DFT results

surface step SiHOC(CF₃)(CHC(CF₃)(O))* → SiOC(CF₃)(CHC(CF₃)(O))* + H* on the Ir(111) surface; r2SCAN+rVV10//rev-vdW-DF2 (remark: not checked against measurements); surface reaction energy ΔE, each adsorbate in its own cell -0.12 eV
reaction of adsorbed SiI with adsorbed H to form adsorbed HI and adsorbed Si on copper (111); optB88-vdW//rev-vdW-DF2 (remark: not checked against measurements); surface reaction energy ΔE, each adsorbate in its own cell 1.27 eV
a-Si₃N₄ with 4.3 NH₂/nm² and 4.3 NH/nm², reaction N-H* + Ru(EtCp)(NC4H4) → N-Ru(NC4H4)* + EtCpH (Ru(EtCp)(NC4H4) = (ethylcyclopentadienyl)(pyrrolyl)ruthenium), A = 1.16 nm² per cell; optB88-vdW//r2SCAN+rVV10 (remark: not checked against measurements; a structure isn't fully relaxed; its edge-sharing tetrahedra may be unusually reactive; one patch of a glass that a learned potential made; the slab has a lower form); ΔE_r for non-interacting reactants going to non-interacting products 2.61 eV; E_des of the gaseous product 2.09 eV
loss of one H atom from adsorbed CoHCl to the Co(0001) surface, leaving CoCl* and H*; optB88-vdW//rev-vdW-DF2 (remark: this method puts whole depositions too far uphill); surface reaction energy ΔE, each adsorbate in its own cell -0.04 eV
Si(100)-(2×1), with one H on each dimer atom, reaction SiMe3(NMe2) → SiMe3* + NMe2* (opening one of the surface's Si-Si bonds; SiMe3(NMe2) = (dimethylamino)trimethylsilane), 1.18 nm² cell; rev-vdW-DF2//r2SCAN+rVV10 (remark: not checked against measurements); reaction energy with the products still adsorbed, referenced to the separated reactants -0.01 eV
the reaction AlH2(CH3)* → AlH(CH3)* + H* on Al-terminated Al3Ta(110); optB88-vdW//rev-vdW-DF2 (remark: this method puts whole depositions too far uphill); surface reaction energy ΔE, each adsorbate in its own cell 0.73 eV
Al(N(CH₃)₂)Br* → Al(N(CH₃)₂)* + Br* on the Al-terminated γ-TiAl(110) surface; r2SCAN+rVV10//rev-vdW-DF2 (remark: this method puts whole depositions too far uphill; the slab's lower magnetic state isn't used); surface reaction energy ΔE, each adsorbate in its own cell 0.87 eV
dissociation of adsorbed CH₃CHCH into adsorbed CH₃CCH and H on Mo/N-terminated β-Mo₂N(001); optB88-vdW//rev-vdW-DF2 (remark: not checked against measurements); surface reaction energy ΔE, each adsorbate in its own cell -0.08 eV
CH₃OH* dissociation into CH₃* and OH* on the Al/Sc-terminated Al₃Sc(111) surface; RPBE//rev-vdW-DF2 (remark: not checked against measurements); surface reaction energy ΔE, each adsorbate in its own cell -1.18 eV
loss of one H atom from adsorbed CH₃C(CH)CC(CH₂)CH₃ to the Ru(101̄1) surface, leaving CH₃C(CH)CC(CH)CH₃* and H*; r2SCAN+rVV10//rev-vdW-DF2 (remark: not checked against measurements); surface reaction energy ΔE, each adsorbate in its own cell -0.48 eV
Rh(111) with 1.0×10¹⁴ cm⁻² F adsorbed on the terrace, etch step *RhF2 + *F → RhF3(g) (the Rh is an adatom, and takes F from the terrace), surface area of 0.99 nm² per cell; r2SCAN+rVV10 (remark: not checked against measurements; r2SCAN+rVV10's magnetism here may be an artefact); reaction energy to the adsorbed products, before desorption 0.37 eV; ΔE_r to the lowest-energy adsorbed product found 0.15 eV
reaction Ti(CH3)2(Cp)* → Ti(CH3)2* + (Cp)* on Al-terminated Al3Ti(110); optB88-vdW//rev-vdW-DF2 (remark: this method puts whole depositions too far uphill); surface reaction energy ΔE, each adsorbate in its own cell 0.53 eV
W(110) (clean surface), reaction SiMe3(NHSiMe3) → SiMe3* + NHSiMe3* (SiMe3(NHSiMe3) = hexamethyldisilazane), A = 1.13 nm² per cell; RPBE//r2SCAN+rVV10 (remark: not checked against measurements); reaction energy with the products still adsorbed, referenced to the separated reactants 0.00 eV
reaction cyclo[C(CH2CH3)(O)CHCHCHCHCH]* → PhEt* + O* on Mo(321), PhEt: ethylbenzene; r2SCAN+rVV10//rev-vdW-DF2 (remark: not checked against measurements); surface reaction energy ΔE, each adsorbate in its own cell -1.63 eV
bare TiN(100), reaction Ru(EtCp)2 → C14H17Ru* + H* (by C-H scission, with the H going to the surface's N; Ru(EtCp)2 = bis(ethylcyclopentadienyl)ruthenium), 1.16 nm² cell; r2SCAN+rVV10 (remark: not checked against measurements); reaction energy with the products still adsorbed, referenced to the separated reactants -0.38 eV
CH₂CO* → CH₂* + CO* reaction on silicon-terminated MnP-type RhSi(011) (axes b < a < c); RPBE//rev-vdW-DF2 (remark: not checked against measurements); surface reaction energy ΔE, each adsorbate in its own cell 0.16 eV
the reaction Al(CH3CH(CH2)CH3)* + H* → Al* + CH3CH(CH3)CH3* on Al/Co-terminated CoAl(110); r2SCAN+rVV10//rev-vdW-DF2 (remark: this method puts whole depositions too far uphill; the slab's lower magnetic state isn't used); surface reaction energy ΔE, each adsorbate in its own cell 0.87 eV
phosphosilicate glass with one P to eight Si (modelled as Si32P4O74), reaction P-O + HF → P-F + H-O of one molecule with one P-O bond, at one 1.57 Å bond picked as typical, with the attacked P bonded to 4 O, and the leaving O to 1 P and 1 Si at an angle of 132° to the bond; rev-vdW-DF2 on r2SCAN+rVV10 geometries (remark: the same calculation in r2SCAN+rVV10 missed its lab check on reaction energies; the glass is a bond-switching model); product-state energy with the free molecule plus empty glass as the zero of energy (negative = more stable) -0.01 eV
amorphous SiOCN network in which 11% of the atoms are hydrogen (simulation cell Si₄₀O₄₀N₁₈C₁₀H₁₄), reaction Si-O + NH3 → Si-NH2 + H-O of one molecule with one Si-O bond, one representative site, d(Si–O) = 1.64 Å, ∠Si–O–Si = 114°, attacked Si bound to 4 O, leaving O to 2 Si; PBE0-D3(BJ) on r2SCAN+rVV10 geometries (remark: the same calculation in r2SCAN+rVV10 missed its lab check on reaction energies; the glass is a bond-switching model); product-state energy with the free molecule plus empty glass as the zero of energy (negative = more stable) 1.55 eV
the reaction CHNH2* → CNH2* + H* on Al/Ir-terminated IrAl(110); rev-vdW-DF2 (remark: not checked against measurements); surface reaction energy ΔE, each adsorbate in its own cell -0.31 eV
methylated amorphous SiO2 (a model of SiOCH), with 2.8 Si-CH3 and 1.4 OH per nm², reaction O-H* + HfI4 → O-HfI3* + HI, 1.45 nm² cell; r2SCAN+rVV10 (remark: not checked against measurements; one patch of a glass that a learned potential made; the slab may have a lower form); reaction energy with the products still adsorbed, referenced to the separated reactants -0.76 eV; ΔE_r for non-interacting reactants going to non-interacting products -0.38 eV; ΔE_r for non-interacting reactants going to non-interacting products, with the surface annealed -0.56 eV; E_des of the gaseous product 0.38 eV
decomposition of adsorbed CH₂NCH to adsorbed CH₂NC and adsorbed H on the nitrogen-terminated (101̄1) face of ε-TaN; RPBE//rev-vdW-DF2 (remark: not checked against measurements); surface reaction energy ΔE, each adsorbate in its own cell 0.16 eV
clean bixbyite In₂O₃(111), ligand transfer O* + NbCl5 → O-NbCl4* + Cl*, which hands Cl to a top In atom (originally bonded to 5 O), surface area of 1.78 nm² per cell; r2SCAN+rVV10 (remark: not checked against measurements; other bonds change too); reaction energy from the separated reactants to the product -3.89 eV; minimum ΔE_rxn over the sites sampled (separated reactants → product) -3.50 eV
the reaction Ru(EtCp)2* + H* → Ru(EtCp)* + EtCpH* on Al-terminated RuAl(100), EtCpH: 1-ethylcyclopentadiene; RPBE//rev-vdW-DF2 (remark: this method puts whole depositions too far uphill); surface reaction energy ΔE, each adsorbate in its own cell -1.22 eV